First-principles data

1. Er3Ag3Ga8 (Immm): r²SCAN electrons per atom (filled shells, Er 5d) 2.2, band centre from the Fermi level (filled shells, Er 5d) -2.96 eV, electrons per atom (filled shells, Ag 4d) 9.7, band centre from the Fermi level (filled shells, Ag 4d) -5.74 eV, electrons per atom (filled shells, Ga 4s) 1.0, band centre from the Fermi level (filled shells, Ga 4s) -7.39 eV
2. YRhF7 (P2_1/c): r²SCAN electrons per atom (filled shells, Y 4d) 0.9, band centre from the valence band top (filled shells, Y 4d) -4.15 eV, electrons per atom (filled shells, Rh 4d) 6.6, band centre from the valence band top (filled shells, Rh 4d) -3.27 eV, electrons per atom (filled shells, F 2p) 5.5, band centre from the valence band top (filled shells, F 2p) -3.55 eV
3. GdSiBO5 (P3_1): r²SCAN mean Bader charge (Gd) 2.29 e, mean Bader charge (Si) 3.31 e, mean Bader charge (B) 2.44 e, mean Bader charge (O) -1.61 e
4. CsScGeBr6 (P312): r²SCAN+SOC valence spin splitting 72 meV, conduction spin splitting 19 meV
5. C24H24FeN6O2Se2 (P-1): r²SCAN+rVV10 electron mass (at 18° from [1−10]) 2.1 m_e, electron mass (at 15° from [101]) 6.2 m_e, electron mass (at 3° from [11−1]) 15 m_e
6. V2Ir2Pd (P4/mbm): r²SCAN interband ε2 (3 eV) 28, interband ε2 (5 eV) 10
7. Cs2KSc3F12 (R-3m): r²SCAN shifted to the HSE06 gap refractive index at 589 nm (across c) 1.44, refractive index at 589 nm (along c) 1.48
8. Sc4SnN3 (P6_3/mmc): r²SCAN calculated band gap 0.0 eV
9. Sc6Ru5Pt (Immm): r²SCAN absorption of a small sphere in water (400 to 700 nm) 15 μm²/μm³, absorption of a small sphere in water (700 to 1350 nm) 9.3 μm²/μm³
10. CuMgO2 (I4_1/amd): r²SCAN distance to the next valence band of its spin 0.03 eV
11. L10 PdPt: r²SCAN site moments (Pd) 0.27 μB, site moments (Pt) 0.28 μB
12. Y2Rh2Ag (P4/mbm): r²SCAN reflectance (450 nm) 58 %, reflectance (550 nm) 59 %, reflectance (633 nm) 58 %, reflectance (650 nm) 58 %
13. YPt8Sb2 (C2/m): r²SCAN unscreened plasma energy of free electrons 3.33 eV, least unscreened plasma energy over polarisations 2.42 eV, plasmonic quality −ε1/ε2 at 633 nm 0.14, sunlight absorbed by an opaque piece 39 %, daylight through a 10 nm film 25 %, width of hyperbolic range 0.00 eV
14. Ca2Pt6AlB (R-3m): r²SCAN field gradient Vzz (Ca) 1.29 ×10²¹ V/m², field gradient's asymmetry (Ca) 0.00, quadrupole coupling size (Ca) 1.27 MHz, highest NQR line (Ca) 0.272 MHz, field gradient Vzz (Al) -4.53 ×10²¹ V/m², field gradient's asymmetry (Al) 0.00
15. As5Te7I (Cm): r²SCAN+SOC valence spin splitting 24 meV, conduction spin splitting 12 meV
16. Ta4Ru (I4/m): r²SCAN states at Fermi level with spin-orbit coupling 0.57 per eV per atom, cohesive energy with spin-orbit coupling 7.49 eV/atom
17. caesium copper trichloride (P6_122): r²SCAN+U+rVV10 mean Bader charge (Cs) 0.88 e, mean Bader charge (Cu) 1.01 e, mean Bader charge (Cl) -0.63 e
18. MgRh2PdB (P4/mmm): r²SCAN states at the Fermi level 0.63 per eV per atom
19. Er4YAl15 (R-3m): r²SCAN colour CIELAB (L*) 83, colour CIELAB (a*) 1, colour CIELAB (b*) 0.00, colour CIELAB (C*) 1
20. Li2TlCuCl4 (Cmcm): HSE calculated band gap 3.0 eV
21. La2AsSe (I4_1/amd): r²SCAN+rVV10 width of hyperbolic range 0.00 eV, mean interband ε2 from 800 to 2500 nm 0.79
22. GaCm3Br3 (Pm-3m): r²SCAN+rVV10 largest spin moment within a sphere 6.83 μB
23. Y3TaO7 (P1): HSE calculated least direct gap 5.16 eV, calculated band gap with spin-orbit coupling 5.02 eV, calculated least direct gap with spin-orbit coupling 5.10 eV
24. RbTlO (C2/m): HSE calculated least direct gap 2.59 eV, calculated band gap with spin-orbit coupling 1.95 eV, calculated least direct gap with spin-orbit coupling 2.59 eV